Mg2PbSiP4 (I-4)
functional: PBEsol
ΔE_f: -0.24 eV atom⁻¹

tetragonal TiHfN2 (I41/amd)
functional: PBEsol
ΔE_f: -1.94 eV atom⁻¹

rhombohedral Ga5Zn3 (R-3m)
functional: r²SCAN+D3(BJ)
remark: doubtful: it includes the strain energy of another functional's geometry
ΔE_f: 0.09 eV atom⁻¹

tetragonal NiSr2O3Cl (P4/nmm)
functional: r²SCAN
ΔE_f: -2.35 eV atom⁻¹

orthorhombic Hg2MgS3 (Cmc21)
functional: SevenNet-0 (machine-learned potential)
ΔE_f: -0.54 eV atom⁻¹

Rb2TiBr4I2 (C2/m)
functional: MS0
remark: doubtful: it includes the strain energy of another functional's geometry
ΔE_f: -1.57 eV atom⁻¹

tetragonal ZnIr2V (P4/mmm)
functional: PET-OMAD-S (machine-learned potential)
ΔE_f: -0.38 eV atom⁻¹

monoclinic Sr6GeN2 (C2/m)
functional: PET-OMAD-S (machine-learned potential)
ΔE_f: -0.52 eV atom⁻¹